Simulation summary

Calculations on a 2D sheet of HfTe$_2$ (P6$_3$mc, #186) (number of layers: 1) with vdW-DF-C09 (remark: doubtful: it includes the strain energy of another functional's geometry) yield a formation energy of -0.70 eV per atom. Calculations on SnCa$_6$GeO$_2$ (P4/mmm, #123) with r2SCAN (remark: doubtful: it includes the strain energy of another functional's geometry) yield a formation energy of -1.77 eV per atom. With rev-vdW-DF2, we obtain for a sheet of PtSeTe (P3m1) (1 layer) (remark: doubtful: it includes the strain energy of another functional's geometry) a formation energy of -0.25 eV per atom. With SevenNet-l3i5 (machine-learned potential), we obtain for zircon-type ScPO4 (I41/amd) a formation energy of -2.90 eV per atom.